{"formula": "Ag3PO4", "sg": "No. 31", "xc": "DFT-r2SCAN", "spontaneous polarisation [μC/cm²]": 3.6, "switching barrier upper bound [meV/atom]": 17.1, "polar well depth upper bound [meV/atom]": 17.1, "non-polar reference's energy above the crystal [meV/atom]": 17.1}
{"formula": "Zn2SnTe4", "sg": "No. 111", "case": "hole carriers", "xc": "r2SCAN + SOC", "remark": "The undoped crystal's own electrons and holes change the coefficient by 10 μV/K or more up to 10¹⁹ per cm³ at 300 K, up to 10²⁰ at 600 K and up to 10²⁰ at 900 K, and the second set's often at heavier doping and lower temperature too. Those values, of which some even have their sign reversed, hang on the gap, and on giving electrons and holes the same relaxation time. r2SCAN usually makes a gap too narrow. HSE06 gives these bands a gap of 0.19 eV", "highest power factor over relaxation time (300 K) [×10¹⁰ W/(m K² s)]": 5.8, "highest power factor over relaxation time (600 K) [×10¹⁰ W/(m K² s)]": 23, "highest power factor over relaxation time (900 K) [×10¹⁰ W/(m K² s)]": 43}
{"formula": "ZnSnSbAs", "sg": "R3m", "case": "at 300 K", "xc": "r2SCAN+rVV10", "frequency below which heat is carried in 100 nm grains (50%) [cm-1]": 50, "frequency below which heat is carried in 100 nm grains (90%) [cm-1]": 96}
{"formula": "EuYSi4N7", "sg": "No. 186", "xc": "DFT-r2SCAN", "net magnetic moment [μB/atom]": 0.54}
{"formula": "Cd2B2O5", "sg": "P-1", "case": "holes", "xc": "r2SCAN + SOC", "remark": "The holes are so heavy that they may hop rather than move in bands, which the calculation assumes", "Seebeck coefficient at 900 K (doping 1e+18 per cm³) [μV/K]": 860, "Seebeck coefficient at 900 K (doping 1e+19 per cm³) [μV/K]": 662, "Seebeck coefficient at 900 K (doping 1e+20 per cm³) [μV/K]": 463, "Seebeck coefficient at 900 K (doping 1e+21 per cm³) [μV/K]": 267}
{"formula": "RuTe2", "sg": "No. 205", "case": "hole carriers", "xc": "r2SCAN + SOC", "remark": "The undoped crystal's own electrons and holes change the coefficient by 10 μV/K or more up to 10¹⁸ per cm³ at 300 K, up to 10²⁰ at 600 K and up to 10²¹ at 900 K, and the second set's often at heavier doping and lower temperature too. Those values, of which some even have their sign reversed, hang on the gap, and on giving electrons and holes the same relaxation time. r2SCAN usually makes a gap too narrow. HSE06 gives these bands a gap of 0.72 eV", "Seebeck coefficient at 300 K (doping 1e+18 per cm³) [μV/K]": 379, "Seebeck coefficient at 300 K (doping 1e+19 per cm³) [μV/K]": 564, "Seebeck coefficient at 300 K (doping 1e+20 per cm³) [μV/K]": 373, "Seebeck coefficient at 300 K (doping 1e+21 per cm³) [μV/K]": 184}
{"formula": "zinc blende AlN", "xc": "DFT-r2SCAN", "band gap's slope at 300 K (by thermal expansion) [meV/K]": -0.01, "band gap's zero point shift (by thermal expansion) [meV]": -7, "band gap's shift at 300 K (by thermal expansion) [meV]": -8}
{"formula": "Sr2PdAuAs2", "sg": "No. 187", "xc": "DFT-r2SCAN", "phonon-limited resistivity at 300 K [μΩ cm]": 19.0}
{"formula": "MgZrRh4Zn2", "sg": "P4/mmm", "xc": "DFT-r2SCAN", "resistivity at 300 K (a) [μΩ cm]": 9.2, "resistivity at 300 K (c) [μΩ cm]": 9.1}
{"formula": "Ca3Ni3Si2", "sg": "No. 62", "xc": "DFT-PBEsol", "plasma energy (a) [eV]": 2.1, "plasma energy (b) [eV]": 3.3, "plasma energy (c) [eV]": 1.3}
{"formula": "Ag2AlBS4", "sg": "No. 82", "xc": "DFT-r2SCAN", "largest Pockels coefficient [pm/V]": 1.90, "largest n3r [pm/V]": 28.2, "largest n3r over the permittivity along the field [pm/V]": 3.31}
{"formula": "Ag2ZrF6", "sg": "No. 136", "xc": "DFT-r2SCAN", "strongest infrared line [cm-1]": 457, "strongest infrared line's intensity [km/mol]": 1460, "total infrared intensity [km/mol]": 2705, "highest polar longitudinal frequency [cm-1]": 563}